DFT results

- SrLa3Te4 (Cmmm, no. 65), wavelength: 633, thickness: 10: PBEsol, for the best-conducting or the mean polarisation (remark: above a zero of ε1 at 1.46 eV that is too damped to count) energy of the lowest-lying plasmon mode for the most conducting or the mean polarization 9.99 eV
- Sc3Ni2Ga9 (Immm, no. 71): r2SCAN, for the best-conducting or the mean polarisation (remark: above a zero of ε1 at 1.08 eV that is too damped to count) energy of the lowest-lying plasmon mode for the most conducting or the mean polarization 14.87 eV
- TmIr3B2 (P6/mmm, no. 191): r2SCAN, for the best-conducting or the mean polarisation (remark: above a zero of ε1 at 2.89 eV that is too damped to count) energy of the lowest-lying plasmon mode for the most conducting or the mean polarization 10.94 eV
- K2NiF4-type Ba2RuO4 (I4/mmm): r2SCAN, for the best-conducting or the mean polarisation (remark: above a zero of ε1 at 0.26 eV that is too damped to count) energy of the lowest-lying plasmon mode for the most conducting or the mean polarization 0.96 eV